Calculated properties

## Al<sub>2</sub>B<sub>6</sub>N<sub>5</sub>P<sub>3</sub> (#156), selenium incorporated on the phosphorus sublattice (Se<sub>P</sub>) (site 1 of 3), 16.7% Se
r2SCAN meta-GGA results
remark: doubtful: a label or description may not fit the structure that was computed
doped-site bond distance d<sub>avg</sub>, averaged over the 4 nearest neighbours: 2.231 Å